DFT results

According to PBE, the orthorhombic SnCu2Au(100) surface in Ama2 (film thickness 4.4 Å) has an average distance from each atom to its closest neighbor of 2.663 Å, a film thickness measured between the outermost atomic centers of 2.437 Å and a smallest interatomic separation of 2.552 Å.
At the PBEsol level, the (11-20) surface of TaInSe2 in P-6m2 (6.8 Å film) shows an average distance from each atom to its closest neighbor of 2.619 Å, a film thickness measured between the outermost atomic centers of 5.325 Å and a smallest interatomic separation of 2.467 Å.
At the PBEsol level, the (110) surface of TiTaRu2 in Fm-3m (8.8 Å film) shows an average distance from each atom to its closest neighbor of 2.598 Å, a film thickness measured between the outermost atomic centers of 6.730 Å and a smallest interatomic separation of 2.500 Å.
According to PBE+D3(BJ), a sheet of trigonal HfSeTe in P-3m1 (2 monolayers) has an average distance from each atom to its closest neighbor of 2.736 Å, a distance between the outermost atomic planes of 9.691 Å and an average spacing between neighboring layers of 6.188 Å.
At the PBEsol level, the (100) surface of Ga3AsSb2 in Imm2 (4.2 Å film) shows an average distance from each atom to its closest neighbor of 2.490 Å, a film thickness measured between the outermost atomic centers of 2.826 Å and a smallest interatomic separation of 2.418 Å.
According to LDA, the monoclinic Ti6C5N(010) surface in C2/m (film thickness 4.5 Å) has an average distance from each atom to its closest neighbor of 2.078 Å, a film thickness measured between the outermost atomic centers of 3.017 Å and a smallest interatomic separation of 2.030 Å.
According to PBEsol, the (11-20) surface of WAlN2 in P3m1 (4.5 Å film) has an average distance from each atom to its closest neighbor of 1.867 Å, a film thickness measured between the outermost atomic centers of 3.223 Å and a smallest interatomic separation of 1.826 Å.
According to PBE, the monoclinic CuCo(100) surface in C2/m (film thickness 8.2 Å) has an average distance from each atom to its closest neighbor of 2.396 Å, a film thickness measured between the outermost atomic centers of 6.280 Å and a smallest interatomic separation of 2.319 Å.
According to PBEsol, the tetragonal GaNi2CeAs(100) surface in I4mm (film thickness 6.1 Å) has an average distance from each atom to its closest neighbor of 2.427 Å, a film thickness measured between the outermost atomic centers of 4.429 Å and a smallest interatomic separation of 2.223 Å.
At the PBE+D3(BJ) level, a sheet of monoclinic PtSnSe4 in C2/m (1 monolayer) shows an average distance from each atom to its closest neighbor of 2.558 Å, a distance between the outermost atomic planes of 3.038 Å, an a of 3.767 Å and a lattice parameter b of 6.507 Å.
At the PBEsol level, the trigonal GaInScN3(11-20) surface in P3m1 (film thickness 4.8 Å) shows an average distance from each atom to its closest neighbor of 2.068 Å, a film thickness measured between the outermost atomic centers of 3.449 Å and a smallest interatomic separation of 1.935 Å.
At the PBEsol level, the beta-gallium mononitride(110) surface (film thickness 7.9 Å) shows an average distance from each atom to its closest neighbor of 1.902 Å, a film thickness measured between the outermost atomic centers of 6.427 Å and a smallest interatomic separation of 1.844 Å.